Simulation summary

1. rhombohedral BaTiO3: the Bethe-Salpeter equation (on r²SCAN's bands) BSE binding energy of the lowest singlet exciton 0.416 eV, E(first bright exciton) − E(S1) 38 meV, offset above S1 of the lowest singlet exciton that is not optically dark 38 meV, E(S1) − E(T1) 106.4 meV
2. GaSnO(BO3) [Pnma]: the Bethe-Salpeter equation (on r²SCAN's bands) BSE binding energy of the lowest singlet exciton 0.748 eV, E(first bright exciton) − E(S1) 60 meV, offset above S1 of the lowest singlet exciton that is not optically dark 60 meV, total oscillator strength of the lowest bright exciton 4.94 per nm³, polarization-maximized oscillator strength of the lowest bright excitonic transition 14.8 per nm³, E(S1) − E(T1) 540.6 meV
3. NaLiCO3 [P-62m, hexagonal]: the Bethe-Salpeter equation (on r²SCAN's bands) BSE binding energy of the lowest singlet exciton 3.100 eV, E(first bright exciton) − E(S1) 2555 meV, E(S1) − E(T1) 301.8 meV
4. Cs2SiB4O9 [C2, monoclinic], gap: G0W0: the Bethe-Salpeter equation (on r²SCAN's bands) BSE binding energy of the lowest singlet exciton 1.125 eV, E(first bright exciton) − E(S1) 885 meV, offset above S1 of the lowest singlet exciton that is not optically dark 0.000 meV, total oscillator strength of the lowest bright exciton 0.13 per nm³, polarization-maximized oscillator strength of the lowest bright excitonic transition 0.4 per nm³
5. Cs2ScInI6 [P-3m1]: the Bethe-Salpeter equation (on r²SCAN's bands) BSE binding energy of the lowest singlet exciton 0.910 eV, E(first bright exciton) − E(S1) 116 meV, total oscillator strength of the lowest bright exciton 0.14 per nm³, polarization-maximized oscillator strength of the lowest bright excitonic transition 0.4 per nm³, E(S1) − E(T1) 50.3 meV
6. RbLiCrO4 [P31c, trigonal]: the Bethe-Salpeter equation (on r²SCAN's bands) BSE binding energy of the lowest singlet exciton 3.188 eV, E(first bright exciton) − E(S1) 442 meV, offset above S1 of the lowest singlet exciton that is not optically dark 442 meV, total oscillator strength of the lowest bright exciton 0.21 per nm³, polarization-maximized oscillator strength of the lowest bright excitonic transition 0.6 per nm³, E(S1) − E(T1) 488.5 meV
7. Li5Si3B5O16 [P-4, tetragonal], gap: G0W0: the Bethe-Salpeter equation (on r²SCAN's bands) BSE binding energy of the lowest singlet exciton 0.886 eV, offset above S1 of the lowest singlet exciton that is not optically dark 0.000 meV, E(S1) − E(T1) 63.5 meV
8. GaBF4 [I-42m]: the Bethe-Salpeter equation (on r²SCAN's bands) BSE binding energy of the lowest singlet exciton 1.594 eV, E(first bright exciton) − E(S1) 0.000 meV, total oscillator strength of the lowest bright exciton 12.74 per nm³, polarization-maximized oscillator strength of the lowest bright excitonic transition 19.1 per nm³, E(S1) − E(T1) 2169.8 meV
9. RaBa3Ta2O9 [P63/m], gap: G0W0: the Bethe-Salpeter equation (on r²SCAN's bands) BSE binding energy of the lowest singlet exciton 1.175 eV, E(first bright exciton) − E(S1) 209 meV, offset above S1 of the lowest singlet exciton that is not optically dark 209 meV, total oscillator strength of the lowest bright exciton 0.17 per nm³, polarization-maximized oscillator strength of the lowest bright excitonic transition 0.3 per nm³, E(S1) − E(T1) 111.9 meV
10. CuNbO2F2 [Cmcm, orthorhombic]: the Bethe-Salpeter equation (on r²SCAN's bands) BSE binding energy of the lowest singlet exciton 0.422 eV, E(first bright exciton) − E(S1) 0.000 meV, total oscillator strength of the lowest bright exciton 0.72 per nm³, polarization-maximized oscillator strength of the lowest bright excitonic transition 2.2 per nm³, E(S1) − E(T1) 25.0 meV
11. Cs2NaRhCl6 [Fm-3m, cubic]: the Bethe-Salpeter equation (on r²SCAN's bands) BSE binding energy of the lowest singlet exciton 2.059 eV, offset above S1 of the lowest singlet exciton that is not optically dark 1828 meV, E(S1) − E(T1) 416.5 meV
12. In2SiF6 [Fm-3m, cubic]: the Bethe-Salpeter equation (on r²SCAN's bands) BSE binding energy of the lowest singlet exciton 0.729 eV, E(first bright exciton) − E(S1) 0.000 meV, total oscillator strength of the lowest bright exciton 12.48 per nm³, polarization-maximized oscillator strength of the lowest bright excitonic transition 12.5 per nm³, E(S1) − E(T1) 1219.7 meV